r2SCAN+rVV10//rev-vdW-DF2 run on surface reaction HCl_ad → Cl_ad + H_ad on Mo(110) in the presence of 10.7 preadsorbed O per nm², 1.12 nm² cell (remark: the same calculation in rev-vdW-DF2 missed its lab check on clean surfaces' barriers; the layer rearranges into a lower form than its reference; the layer has a lower arrangement that the search missed; the saddle is mainly another motion than the bond's breaking) finished: E_TS − E(separately adsorbed products) = 2.19 eV